Calculated properties

formula	symmetry	case	experiment	theory	work function [eV]
Mg3Au	P63/mmc	(10-12) surface	-	r²SCAN	3.8
Ni2TiAl (10-10)	P63/mmc, No. 194	without spin polarization	-	r²SCAN	4.0
YCu2PbP2 (0001)	P-3m1, No. 164	-	-	r²SCAN	3.2
Th2Sn (0001)	P63/mmc, No. 194	-	-	PBE	3.1
copper monoselenide (CuSe)	R-3m, No. 166	(01-18)-oriented surface	-	r²SCAN	5.1
TlNi2Se2 (103)	I4/mmm, No. 139	without spin polarization	-	PBE	4.5
Heusler Ni2ZrGa (110)	-	without spin polarization	-	r²SCAN	3.9
AuInGa	F-43m	(110) surface	-	r2SCAN+rVV10	4.5
BaNi2Si2	Cmcm	(001) surface, no spin	-	r2SCAN+rVV10	1.7
LiHfGe (110)	P4/nmm, No. 129	-	-	PBE	3.3
Th3Sb (111)	Pm-3m, No. 221	-	-	PBE	3.4
K2Pd6Sb (100)	C2/m, No. 12	-	-	r²SCAN	3.2
ZrGa2Al (110)	I-4m2, No. 119	-	-	r²SCAN	4.1
Rh2AlH2 (001)	I4/mmm, No. 139	-	-	PBE	5.8
LaRuGe (010)	Cmcm, No. 63	-	-	r²SCAN	2.2
Nd2ZrC2Se (10-12)	P63/mmc, No. 194	-	-	r²SCAN	3.3
delta-dinickel silicide (102)	-	without spin polarization	Ni2Si (Pnma): work function 4.94 eV	r²SCAN	4.7
HfPd (100)	Pmma, No. 51	-	-	r2SCAN+rVV10	4.0
Th2Ge (211)	I4/mcm, No. 140	-	-	PBE	3.5
Rh2TiAl	Fm-3m	(211) surface	-	r²SCAN	4.0
Hf2P3Se (001)	P4/nmm, No. 129	-	-	r2SCAN+rVV10	4.5
La2Ir3Al (01-12)	R-3m, No. 166	different surface termination	-	PBE	3.2
beta-MoB2	R-3m	(01-15) surface	-	r2SCAN+rVV10	4.5
VCo (101)	P4/mmm, No. 123	without spin polarization	-	PBE	4.5